formula, space group, system, functional, remark, result
CoNi6Pt, "P-6m2, no. 187", "neutral platinum antisite on the nickel site (Pt_Ni) (site 2 of 2), 24-atom supercell", HSE, "doubtful: the cells may be in different spin or electronic states, so their differences needn't come from the stated change", density of states within about 0.4 eV of the Fermi energy 0.308 states/eV per atom; spin polarization near the Fermi level -29.63 %; total magnetization of the cell 22.5 μ_B; maximum spin magnetic moment on a single atom 2.315 μ_B
Ag3La2Mg3Y, "Amm2, no. 38", -, BEEF-vdW, -, density of states within about 0.4 eV of the Fermi energy 0.991 states/eV per atom
A-site-ordered perovskite Cu3Fe4O12Sr, -, "neutral iron antisite on the copper site (Fe_Cu), 40-atom supercell", BEEF-vdW, -, density of states within about 0.4 eV of the Fermi energy 0.533 states/eV per atom; spin polarization near the Fermi level -28.80 %; total magnetization of the cell 25.71 μ_B; maximum spin magnetic moment on a single atom 3.525 μ_B
AlAu4Ba2Ge3, "P-4m2, no. 115", -, HISS, -, density of states within about 0.4 eV of the Fermi energy 0.355 states/eV per atom
CoW, "P63/mmc, no. 194", "nickel atom occupying a cobalt lattice site (Ni_Co), 1/18 substitution", HSE, -, density of states within about 0.4 eV of the Fermi energy 0.556 states/eV per atom
Ge7Si2Sn3, "P3m1, no. 156", "neutral germanium antisite on the tin site (Ge_Sn) (next to 1 Ge and 3 Sn), 36-atom supercell", HSE, doubtful, density of states within about 0.4 eV of the Fermi energy 0.066 states/eV per atom
Al7Ni5Rh2, "P2/m, no. 10", "neutral aluminum antisite on the nickel site (Al_Ni) (site 2 of 3), 28-atom supercell", SOGGA, -, density of states within about 0.4 eV of the Fermi energy 0.396 states/eV per atom
CTaTi3, "C2/m, no. 12", "nitrogen atom occupying a carbon lattice site (N_C), 1/6 substitution", r2SCAN+rVV10, -, density of states within about 0.4 eV of the Fermi energy 0.863 states/eV per atom
AgCu4Zn8, "C2/m, no. 12", -, HSE, -, density of states within about 0.4 eV of the Fermi energy 0.170 states/eV per atom
Ag2BaIn2Mg, "C2/m, no. 12", "rubidium atom occupying a barium lattice site (Rb_Ba), 1/4 substitution", HSE, -, density of states within about 0.4 eV of the Fermi energy 0.389 states/eV per atom
Sn8Si7C, P1, "neutral Sn-on-Si antisite (site 7 of 7), 32-atom cell", vdW-DF3-opt1, -, density of states within about 0.4 eV of the Fermi energy 0.173 states/eV per atom
NiAs-type scandium monotelluride, -, -, r²SCAN, -, density of states within about 0.4 eV of the Fermi energy 0.761 states/eV per atom
ordered TiMoS2.5Te1.5, "P3m1, no. 156", "neutral sulfur monovacancy (V_S) (site 3 of 5), 36-atom supercell", HSE, -, density of states within about 0.4 eV of the Fermi energy 0.177 states/eV per atom
Ce2Fe12Co5, R-3m, "neutral Fe vacancy (9-fold site), 38-atom cell", r²SCAN, doubtful, density of states within about 0.4 eV of the Fermi energy 0.995 states/eV per atom; spin polarization near the Fermi level -68.09 %; total magnetization of the cell 72.78 μ_B; maximum spin magnetic moment on a single atom 2.867 μ_B
CGe2Si5, "Amm2, no. 38", "neutral silicon monovacancy (V_Si) (site 3 of 4), 32-atom supercell", GFN1-xTB (tight binding), -, density of states within about 0.4 eV of the Fermi energy 0.237 states/eV per atom
Cu2Ta3NbSb6, Fmm2, -, GGA-PBEsol, -, density of states within about 0.4 eV of the Fermi energy 0.532 states/eV per atom; alloy formation enthalpy from the P-4m2 parent compounds CuNb2Sb3 and CuTa2Sb3 -0.868 meV per atom